Simulation summary

Formula & System & Functional & Remark & Result \\
\hline
the reaction CH3CC* → CH2CC* + H* on Mo(321) & - & r2SCAN+rVV10//rev-vdW-DF2 & not checked against measurements & ΔE$_{rxn}$ (species adsorbed separately) -0.31 eV \\
surface reaction cyclo[C(CHCH$_{2}$)CHCHCHCHCH](ads) → cyclo[C(CHCH)CHCHCHCHCH](ads) + H(ads) on Ru(10-15) & - & optB88-vdW//rev-vdW-DF2 & not checked against measurements & ΔE$_{rxn}$ (species adsorbed separately) 0.00 eV \\
reaction BH$_{3}$* + F* → BH$_{2}$* + HF* on the Ir(211) surface & - & RPBE//rev-vdW-DF2 & not checked against measurements & ΔE$_{rxn}$ (species adsorbed separately) -0.07 eV \\
bare W(110) & reaction Mo(CO)6 → Mo(CO)5* + CO* at a full inhibitor layer of pyridine (bound by pyridine → C5H4N* + ½ H2; 4.7 per nm²), less one molecule per cell,, 1.48 nm² cell & rev-vdW-DF2//r2SCAN+rVV10 & not checked against measurements; other bonds change too; the inhibitors move aside, over an unknown barrier & E(adsorbed products) − E(separated reactants) -1.79 eV \\
amorphous SiO$_{2}$ surface with an OH density of 4.1 nm⁻² & reaction O-H* + Ru(tmm)(CO)3 → O-Ru(CO)3(tmm·H)* (Ru(tmm)(CO)3 = tricarbonyl(trimethylenemethane)ruthenium) at a full inhibitor layer of 1,2,4-triazole (bound by triazole + OH* → C2H2N3* + H2O; 3.4 per nm²), 1.45 nm² supercell & HSE06-D3(BJ)//r2SCAN+rVV10 & not checked against measurements; one patch of a glass that a learned potential made; the slab has a lower form & E(adsorbed products) − E(separated reactants) 1.80 eV \\